Simulation summary

At the HSE06 level, Si substituting for O (site 1 of 5) in CaGe2O5 (P-1) (1 in 20) shows an energy of substitution of 5.72 eV.
According to PBEsol+U, Hf incorporated on the Gd sublattice (Hf_Gd) in M-type gadolinium orthotantalate (1 in 4) (remark: doubtful) has a cell spin magnetic moment of 21.77 Bohr magnetons and a largest atomic spin magnetic moment of 6.854 Bohr magnetons.
According to HSE06, intermetallic NbRhCoGa(110) surface (F-43m, no. 216) (8.6 Å film) (remark: doubtful) has a work function φ of 4.64 eV.
According to HSE06, intermetallic V2Pt(101) surface (I4/mmm, no. 139) (12.9 Å film) has a calculated band gap of 0.00 eV.
According to HSE06, intermetallic Zr3PtCu2Al3(10-10) surface (P-62m, no. 189) (17.0 Å film) has a work function φ of 3.23 eV.
According to PBEsol, intermetallic CaMg2Ir(001) surface (Cmcm, no. 63) (12.0 Å film) has an E_surf of 0.92 J/m^2.
According to r²SCAN, a neutral vacant In site (Va_In) in intermetallic V6PtIn (Pm-3, no. 200) (32-atom cell) has a density of states within about 0.4 eV of the Fermi energy of 1.196 states/eV per atom.
According to HSE06, a (11-20)-oriented surface of potassium lutetium oxide KLuO2 (R-3m, no. 166) (6.7 Å film) has an E_surf of 1.14 J/m^2.
At the HSE06 level, a neutral Sc-on-Ru antisite (Sc_Ru) in intermetallic Sc2Ru3Co (R-3m, no. 166) (24-atom cell, from the pure elements) (remark: doubtful: it includes the strain energy of another functional's geometry) shows a formation energy E_f of 0.55 eV.
At the PBEsol level, intermetallic YCoGa5 (P4/mmm, no. 123) shows a density of states within about 0.4 eV of the Fermi energy of 0.338 states/eV per atom.
According to r2SCAN+D3(BJ), 1T-VSe2 (P-3m1) has a density of states within about 0.4 eV of the Fermi energy of 0.581 states/eV per atom, a spin polarization ratio near the Fermi energy of 78.23 % and a largest atomic spin magnetic moment of 1.300 Bohr magnetons.
According to SevenNet-l3i5 (machine-learned potential), C incorporated on the Ge sublattice (C_Ge) in GeS2 (germanium disulphide) (I-42d, no. 122) (1 in 10) has an energy of substitution of 2.91 eV.